DFT results

With WC, we obtain for Hf3SnS8 (space group P2) (remark: doubtful: the gap is so narrow that the bands may be inverted) a hole effective mass (harmonic mean over directions) of 0.347 m_0.